At the harmonic transition-state theory on rev-vdW-DF2 level, WOCl4* + SiCl3* -> WOCl3* + SiCl4* on Si-terminated tetragonal WSi2 (112) (remark: this method missed its lab check on barriers; the surface itself rearranges; a lower path, on which other bonds change too, may exist; the barrier may be far too high, as the path may not begin at the reactant's lowest pose; further bonds break past the saddle) shows a log₁₀(k_−1/s⁻¹), reverse step, per site with θ = 1 for each reacting adsorbate, T = 300 °C of -5.8. At the PBE0-D3(BJ)//ωB97X-D3(BJ) level, the gas-phase dissociation Mo(CO)4(NMe3) → Mo(CO)4 + NMe3 (remark: not checked against measurements) shows a bond strength (BDE, 0 K) of 1.41 eV. At the LAK on r²SCAN geometries level, an O atom (bonded to 2 In, 1 Ga and 1 Zn; 3.72 Å from the defect) at interstitial H (charge -1; as a hydroxyl; nearest metals Zn at 2.4 Å, In at 2.6 Å, Zn at 2.6 Å, In at 2.7 Å and Zn at 2.9 Å) in amorphous mixed oxide of indium, gallium and zinc in the atomic proportions 5:1:3 (remark: such values missed their lab check; a learned potential made the glass; it may ionize in a larger cell; metals trap two of the electrons, and in HSE06 such forms are almost never as stable as charge +1; includes a lasting rearrangement of the glass) shows a C_Q (e²qQ/h) of ¹⁷O of -2.40 MHz. According to r2SCAN meta-GGA, the β-Ga2O3 (311)-TB (remark: from thin grains and few k-points, so it can be tenths of an eV off; a lower structure may exist) has an EHO − E_VBM(bulk) of 0.08 eV and a lowest unoccupied level with respect to the bulk conduction band bottom of -0.22 eV. At the r²SCAN+rVV10 level, polar orthorhombic (Pca21) Hf0.5Zr0.5O2 with S on 3.12% of the anion sites (stress-free, one Hf16Zr16O62S2 SQS, monodomain, 1 = long axis, 3 = polarization direction with fluorite as the nonpolar reference) (remark: not checked against measurements) shows a C44 of 79 GPa, a C55 of 94 GPa and a C66 of 131 GPa. According to rev-vdW-DF2, an ordered monolayer of the thiol C12H23F3S (R-SH → RS* + H*, R = 12,12,12-trifluorododecyl, H* on a surface anion) on bare (0001)-oriented α-Al2O3 substrate (molecular coverage 3.41 nm⁻², 2 per periodic cell) (remark: this kind of calculation missed its lab check; such tilts were far too large) has an average cant angle of the tails, measured from the surface normal of 52 degrees. At the r²SCAN+rVV10 level, the reaction O-H* + Ru(acac)2(CO)2 → O-Ru(acac)(CO)2* + Hacac (Ru(acac)2(CO)2 = bis(acetylacetonato)dicarbonylruthenium) on OH/NH-covered β-Si3N4(0001), with 6.0 OH nm⁻² and 6.0 NH nm⁻² (1.50 nm² supercell) (remark: this method missed its lab check on barriers; the saddle may be that of another motion; the slab has a lower form) shows an Ea from the adsorbed state of 1.21 eV and an ETS relative to the separated reactants of 0.30 eV. At the harmonic transition-state theory on RPBE//rev-vdW-DF2 level, the reaction CHCCHCCCHCHO* + O* → CHCCHCCCHCO* + OH* on Ru(10-11) (remark: a lower path, on which other bonds change too, may exist; the barrier may be far too high, as the path may not begin at the reactant's lowest pose) shows a log10 of the site-normalized forward rate constant in s⁻¹ at unit coverages, 200 °C of -7.5, a log10 of the site-normalized forward rate constant in s⁻¹ at unit coverages, 300 °C of -3.9, a log10 of the site-normalized forward rate constant in s⁻¹ at unit coverages, 400 °C of -1.4 and a log₁₀(k_−1/s⁻¹), reverse step, per site with θ = 1 for each reacting adsorbate, T = 300 °C of -3.7. According to PBEsol on rescaled r²SCAN geometries, an isolated [110] wire in vacuum, 0.57 nm in diameter, of ruthenium aluminide in Pm-3m (Al4Ru4 per period, 8 atoms in total) (remark: this method missed its lab check on elements' work functions) has a work function Φ of 4.29 eV. At the DD-PBE0 on HSE06 geometries level, Fe incorporated on the Si sublattice (Fe_Si) in 4H-silicon carbide in P6_3mc (4H polytype, charge +2, spin 1, on the hexagonal site of Si, about C3v symmetry, nucleus: Si with 4 C at 1.88 to 1.89 Å, 5.33 Å from the atom with the most spin, mean of 9 alike) (remark: may be spin-contaminated) shows an integrated spin magnetization in the atom's Voronoi volume of 0.001 electrons. According to r2SCAN meta-GGA, an O atom (bonded to 3 In and 1 Ga at 1.92 to 2.35 Å) in amorphous mixed oxide of indium, gallium and zinc in the atomic proportions 4:1:1 (no defects, quench #3) (remark: such values missed their lab check; a learned potential made the glass) has a C_Q (e²qQ/h) of ¹⁷O of -2.75 MHz and an EFG asymmetry parameter η of 0.80. At the r²SCAN+rVV10 level, the reaction NMe2* → MeN=CH2* + H* (ligand's decomposition on a metal; following HNMe2 → NMe2* + H) on clean Mo(110) (1.12 nm² surface cell) shows a TS bond length of the C–H bond that is cleaved of 1.47 angstrom and a lower bound on ν_imag at the transition state of 1053 cm-1. At the r²SCAN+rVV10 level, a free-standing (100) film of 6 cation layers cut from rutile (P42/mnm) TiO2 (2×2 cell, with 3 HCl taken up on each face per 54 Å² cell) (remark: not checked against measurements; sensitive to the arrangement of H) shows a mean bond length of Cl bound to 1 cation (at the face with the lower vacuum level) of 2.33 Å, a mean Bader charge of Cl bound to 1 cation (at the face with the lower vacuum level) of -0.58 e, a mean bond distance from Cl to its 2 nearest-neighbor cations at the surface where the vacuum level is lower of 2.42 angstrom, an average net charge from Bader partitioning for chlorine bonded to 2 cations at the surface with the lower vacuum energy level of -0.57 e, a mean bond distance from O to its 2 nearest-neighbor cations at the surface where the vacuum level is lower of 1.83 angstrom and an average net charge from Bader partitioning for oxygen bonded to 2 cations at the surface with the lower vacuum energy level of -1.06 e. According to r²SCAN+rVV10, wurtzite GaN with In on 33.3% of the cation sites ((0001) film at +2% biaxial strain, one quasi-random Ga32In16N48 cell) has a volume per cation of 25.85 Å^3, a c/a lattice parameter ratio of 1.572, an average internal cell parameter u, in units of c of 0.3835 and a mean of the two in-plane normal stresses (positive in tension) of 6.9 GPa. At the r²SCAN+rVV10//rev-vdW-DF2 level, OH on Ni-terminated delta-Ni2Si(100), cell setting b < a < c (surface cell area 1.05 nm²) (remark: not checked against measurements; the surface itself rearranges; at best metastable in rev-vdW-DF2) shows an integral formation energy per adsorbate at 12.4 nm⁻², H2O(g)/H2(g) references of -0.44 eV. At the HISS level, an O vacancy with added 2 F near the interface of amorphous Al2O3 on amorphous InGaZnO4 (0.2 Å into the amorphous InGaZnO4 from interface 1) (remark: one site in one model; the same calculation in HSE06 missed its lab check) shows a defect level (+2/0) above EV of a-InGaZnO4 of 1.90 eV. According to binary-encounter-Bethe (BEB) theory on Hartree-Fock orbitals with an ωB97M-V threshold, gaseous CHFClBr (name: bromochlorofluoromethane) (remark: not checked against measurements) has a total ionisation cross section σ_ion for 100 eV electrons of 9.24 Å², a total ionisation cross section σ_ion for 200 eV electrons of 7.43 Å², a total ionisation cross section σ_ion for 500 eV electrons of 4.41 Å² and a total ionisation cross section σ_ion for 1000 eV electrons of 2.69 Å². According to r2SCAN meta-GGA, C hopping between interstitial positions in monoclinic zirconium dioxide in P2_1/c (path: the lowest for long-range travel within one plane, charge -2) (remark: a rival form or path lies close; it may have changed its form; not checked against measurements) has a diffusion barrier at +1.5% volume change under isotropic (hydrostatic) strain of 1.888 eV and a diffusion barrier under uniaxial [100] loading, strain +1% of 1.888 eV. According to CCSD(T)//ωB97X-D3(BJ), the gas-phase electron-impact dissociative ionization e + PO2H → P(O)H⁺ + O + 2e (remark: not checked against measurements) has a 0 K thermochemical limit for the reaction of 16.10 eV. At the r2SCAN meta-GGA level, antipolar orthorhombic (Pbca) HfO2 with Ce on 9.38% of the cation sites (stress-free, one quasi-random Hf29Ce3O64 cell) (remark: not checked against measurements) shows an energy referenced to the polar Pca21 structure of -9.4 meV per formula unit. According to HSE06 on r²SCAN geometries, a Zn atom (neighbours O at 1.98, 2.06, 2.08 and 2.32 Å; H at 1.71 Å; nearest metal Zn at 2.82 Å; 1.71 Å from the defect) at interstitial H (charge -1; as H on metal; nearest metals Zn at 1.7 Å, Zn at 1.8 Å, In at 2.7 Å, Zn at 2.7 Å and Zn at 2.9 Å) in amorphous oxide of In and Zn in the atomic ratio 1:3 (remark: such values missed their lab check; a learned potential made the glass; usually not the lowest form at this charge) has a C_Q (e²qQ/h) of ⁶⁷Zn of -22.1 MHz and an EFG asymmetry parameter η of 0.72. At the r²SCAN+rVV10 level, a B interstitial defect (B_i) in rhombohedral germanium monotelluride (remark: this charge state isn't settled) shows a Bader charge of the B atom in charge state +3 of -0.06 e, a Bader charge of the B atom in charge state 0 of -0.37 e, a Bader charge of the B atom in charge state -2 of -0.50 e and a Bader charge of the B atom in charge state -3 of -0.55 e. According to r²SCAN with semicore states, an In atom (bonded to 6 O at 2.05 to 2.42 Å) in amorphous In-Zn oxide (In:Zn = 1:1) (defect-free, quenched sample 4) (remark: such values missed their lab check, which had only other elements; a learned potential made the glass) has a ¹¹⁵In NMR quadrupolar coupling parameter C_Q of -203 MHz. At the HSE06-D3(BJ)//r²SCAN+rVV10 level, the reaction Si-H* + Zr(NMe2)4 → Si-Zr(NMe2)3* + HNMe2 (ligand exchange on a hydrogen-ended surface) on hydrogen-terminated (100) surface of Si0.5Ge0.5 (2×1 reconstruction, one H per dimer atom) (1.22 nm² surface cell) (remark: not checked against measurements; a lower path may exist; one random arrangement of the alloy) shows an activation barrier from the adsorbed state of 0.49 eV, an ETS relative to separated reactants of -0.34 eV, a reverse activation energy from the adsorbed products of 0.49 eV and a maximum uphill energy along the full pathway through desorption, from any state to any later one of 0.49 eV. According to harmonic transition-state theory on rev-vdW-DF2, CH2C(a) → CHC(a) + H(a) on the Rh(111) facet (remark: this method missed its lab check on barriers) has a log10 of the forward rate constant in s⁻¹ at 200 °C of 2.2, a log10 of the forward rate constant in s⁻¹ at 300 °C of 4.2, a log10 of the forward rate constant in s⁻¹ at 400 °C of 5.6 and a log₁₀(k_−1/s⁻¹), reverse step, per site with θ = 1 for each reacting adsorbate, T = 300 °C of 5.7. According to RPBE, Ta_Ti at the (011) twin boundary in C54 TiSi2 (1 solute atom per 1.13 nm², axes chosen with a < b < c) (remark: not checked against measurements) has a Rice-Wang change in cleavage work per impurity atom (negative when embrittling), impurity at its minimum-energy site on either cleaved surface of -0.05 eV. According to r2SCAN meta-GGA, a Zn atom (bonded to 4 O; 3.60 Å from the defect) at interstitial H (charge +1; as a hydroxyl; nearest metals In at 2.5 Å, Zn at 2.7 Å, In at 2.8 Å, Ga at 2.9 Å and In at 3.1 Å) in amorphous mixed oxide of indium, gallium and zinc in the atomic proportions 2:1:2 (remark: not checked against measurements; a learned potential made the glass; without the cell's charged background, about 0.2 eV higher per unit of positive charge; with the core hole its sign may differ) has an initial-state Zn 1s binding energy relative to the average for zinc in the defect-free film of 0.14 eV and an initial-state Zn 1s core-level binding energy shift relative to the same atom in the defect-free structure of 0.04 eV. At the DFT (PBEsol) level, the band of the symmetric W-O stretch of O bonded to three W (8 modes per cell) on W(110), with half a layer of O in threefold hollows (2×1) (cell area 1.1 nm²) (remark: not checked against measurements) shows an IR intensity per cell from the dynamic dipole normal to the surface of 33 km/mol. At the rev-vdW-DF2 level, Hf in place of one Si atom 4.4 Å below the Co/Si-terminated CoSi(100) surface shows a height of Hf relative to the top atomic plane of the clean surface of -4.31 angstrom, a displacement Δr of Hf from its nominal lattice site of 0.11 angstrom, a nearest-neighbor Hf–Co distance of 2.48 angstrom, a nearest-neighbor Hf–Si distance of 2.74 angstrom, an AIM atomic charge q_Hf of 1.32 e and a largest host-lattice atomic displacement u_max of 0.28 angstrom. According to optB88-vdW//rev-vdW-DF2, the reaction Ti(cyclo[CCHCHCHCH])* → Ti* + cyclo[CCHCHCHCH]* on Al-terminated γ-TiAl(110) (remark: the same calculation in rev-vdW-DF2 missed its lab check) has a transition-state energy relative to the adsorbed reactant of 2.11 eV. According to r2SCAN meta-GGA, the hcp Ru(0001) / C40 NbSi2(0001) junction (listed from the bottom up, matched at 3:1 surface cells, strained by up to 1.2%, close-packed rows parallel) (remark: an idealized interface; a lower structure may exist) has a net charge per unit area of the bottom Ru from Bader analysis of -4.3 e/nm² and a net Bader charge per area of the upper NbSi2 of 4.3 e/nm². According to ωB97X-D3(BJ), the reactant complex of the gas-phase reaction HfCpCl3 + SiF(OH)(OSiH3)2 → Hf(OSiF(OSiH3)2)Cl3 + CpH (singlet; second reactant: a molecular model of a silanol beside a fluoride; surface modeled: silica) has a Hf–C separation for the bond that undergoes scission in the reaction of 2.46 angstrom, a Hf-C Mayer bond order (bond broken by the reaction) of 1.93, a H–O separation for the bond that undergoes scission in the reaction of 0.97 angstrom, a H-O Mayer bond order (bond broken by the reaction) of 0.86, a hafnium–oxygen distance for the bond that the reaction forms of 2.31 angstrom and a Mayer bond order of the Hf–O bond formed in the reaction of 0.35.